Computed values

compound	symmetry	system	functional	remark	result
tetragonal Ru2Al3	I4/mmm	Br interstitial, most stable site, Br next to 2 Al and 4 Ru, host Al displaced off the lattice sites, Br taken from Br2 gas	RPBE on rescaled r²SCAN geometries	not checked against measurements; the small cell strains the interstitial, raising its energy	energy of solution ΔE_sol (ZPE not included) 6.19 eV; impurity solution energy after r2SCAN zero-point correction 6.23 eV
hexagonal titanium diboride	P6/mmm	Cl interstitial, most stable site, Cl next to 1 B and 3 Ti, Cl taken from Cl2 gas	DFT-r2SCAN	not checked against measurements	energy of solution ΔE_sol (ZPE not included) 12.04 eV; E_sol (with ZPE) 12.12 eV
orthorhombic molybdenum hemicarbide	Pbcn	Ti substituting for Mo	optB86b-vdW on r²SCAN geometries	not checked against measurements	defect formation energy of dissolved Ti, chemical potentials fixed by bulk Ti and bulk Mo -1.37 eV
iridium interstitial in amorphous Al2SiO5	-	charge +1, Fermi level at mid-gap, mean over cells' lowest sites	DFT-r2SCAN	not checked against measurements; a learned potential made the glass	solution energy referenced to bulk Ir 4.11 eV; solution energy relative to a free iridium atom -2.99 eV
hexagonal vanadium(III) nitride	P-6m2	Nb substituting for vanadium, rich limits set by the pure elements or spontaneous vacancies, ignoring other compounds	RPBE on r²SCAN geometries	not checked against measurements	dissolution energy of Nb from bulk Nb (V-rich) 0.56 eV; dissolution energy of Nb from bulk Nb (N-rich) -1.39 eV
regular-density glassy SiO2 (structure created by bond switching)	-	one NO molecule, at one cell's lowest site, centred 3.14 Å from the nearest atom of the undisturbed glass, closest contact N to O 3.05 Å	r²SCAN+rVV10	not checked against measurements; the glass is a bond-switching model; the search can miss sites where the gas takes an electron or reacts	energy of solution from the gas phase (negative if energetically favourable) -0.36 eV; E_sol(with ZPE) − E_sol(without ZPE) 0.02 eV
cubic hafnium(III) nitride	Fm-3m	one P atom captured by the N monovacancy, P next to 6 Hf, including the vacancy's formation, P taken from PH3 with release of H2, removed N referred to the pure element	DFT-r2SCAN	not checked against measurements	energy of solution ΔE_sol (ZPE not included) 3.71 eV; E_sol (with ZPE) 3.56 eV
lanthanum interstitial in amorphous W39Si23N38	-	relaxed from the largest voids, mean over sites	PBEsol on r²SCAN geometries	not checked against measurements; a learned potential made the glass; the glass settled further at some sites; an estimate, as the glass settled further at some sites	solution energy referenced to bulk La -2.45 eV
an extra Sn atom in amorphous Zr2Al2O7	-	charge 0, mean over cells' lowest sites	DD-PBE0 on r²SCAN geometries	not checked against measurements; a learned potential made the glass	solution energy relative to a free tin atom 0.14 eV
cubic zirconium(III) nitride	Fm-3m	Ca substituting for Zr	RPBE on r²SCAN geometries	not checked against measurements	defect formation energy of dissolved Ca, chemical potentials fixed by bulk Ca and bulk Zr 0.96 eV
hexagonal elemental ruthenium	P6_3/mmc	Ar–vacancy complex, Ar next to 12 Ru, including the vacancy's formation, Ar taken from Ar gas	DFT-r2SCAN	not checked against measurements	energy of solution ΔE_sol (ZPE not included) 8.88 eV; E_sol (with ZPE) 8.90 eV
TiN	Fm-3m	interstitial Sb	RPBE on r²SCAN geometries	not checked against measurements; it pushes an atom of N off its site	solution energy of Sb relative to bulk Sb 13.58 eV
one Ag atom incorporated in the a-SiC:H network with 42% H	-	charge -1, Fermi level at mid-gap, mean over cells' lowest sites	PBEsol on r²SCAN geometries	not checked against measurements; the glass is a bond-switching model	solution energy referenced to bulk Ag 2.02 eV; solution energy relative to a free silver atom -1.07 eV
orthorhombic titanium disilicide	Cmcm	Au substituting for Si, the lowest of the inequivalent sites, rich limits set by the pure elements or spontaneous vacancies, ignoring other compounds	PBEsol on r²SCAN geometries	not checked against measurements	dissolution energy of Au from bulk Au (Ti-rich) -0.69 eV; dissolution energy of Au from bulk Au (Si-rich) 0.32 eV
cubic cobalt monoaluminide	Pm-3m	Br interstitial, most stable site, Br next to 4 Co and 2 Al, Br taken from HBr with release of H2	PBEsol on rescaled r²SCAN geometries	not checked against measurements; run without spin, though r2SCAN would give the crystal moments; the small cell strains the interstitial, raising its energy	energy of solution ΔE_sol (ZPE not included) 9.76 eV; impurity solution energy after r2SCAN zero-point correction 9.78 eV
tetragonal TiTaN2	I4_1/amd	vanadium interstitial, an ordered alloy	DFT-r2SCAN	not checked against measurements	solution energy of V relative to bulk V 5.98 eV